COH* → OH* + C* on O/Ru(0001) (O precoverage = 9.8 nm⁻²), A = 1.02 nm²; RPBE//rev-vdW-DF2 (remark: not checked against measurements); reaction energy at infinite separation of the adsorbed species 1.29 eV
the reaction SiCl3CH3* → SiCl2CH3* + Cl* on Ir(111); RPBE//rev-vdW-DF2 (remark: not checked against measurements); reaction energy at infinite separation of the adsorbed species -0.78 eV
amorphous SiO2 with 4.1 OH per nm², carrying the product of O-H* + Ru(C6H6)(chd) → O-Ru(C6H6)(chd·H)*, reaction Ru(C6H6)(chd·H)* + H2 → RuH(C6H6)(chd·H)* + H* (with that H on an atom that held the fragment, and then RuC12H16 leaves to the gas), supercell area of 1.45 nm²; HSE06-D3(BJ)//r²SCAN+rVV10 (remark: not checked against measurements; one patch of a glass that a learned potential made; the precursor's own reaction is doubtful; the reference surface relaxed to a lower form; the slab has a lower form); final-state energy with products adsorbed, relative to reactants at infinite separation -0.27 eV; energy of the separated products relative to the separated reactants 1.10 eV; energy required to desorb the gaseous product 1.37 eV
reaction Rh(EtCp)(chd)* → Rh(chd)* + (EtCp)* on Rh(211), chd: 1,3-cyclohexadiene; RPBE//rev-vdW-DF2 (remark: this method puts whole depositions too far uphill); reaction energy at infinite separation of the adsorbed species -1.93 eV